trigonal Rb6Na2Sb2S9 (P-3m1) by hybrid DFT (HSE06) → calculated band gap 2.03 eV
cubic ordered Rb0.75K0.25I (Pm-3m) by G0W0 with spin-orbit coupling → calculated band gap 6.17 eV
tetragonal BaAgSn3 (I4mm) by DFT (r2SCAN) → calculated band gap 0.00 eV
tetragonal LaPtSi3 (I4mm) by r2SCAN+rVV10 → calculated band gap 0.00 eV
CsAl(CO3)2 (R-3) by hybrid DFT (HSE06) → calculated band gap 6.35 eV
M′-type samarium orthotantalate by DFT (r2SCAN) (remark: 4f levels left out) → calculated band gap 4.53 eV; vs experiment: SmTaO4 (C2/c): optical gap = 3.68 eV (diffuse reflectance)
vacancy-ordered double perovskite K2PdCl6 (Fm-3m) by hybrid DFT (HSE06) → calculated band gap 2.25 eV
Ra2IBrF2 (P4mm) by hybrid DFT (HSE06) → calculated band gap 5.50 eV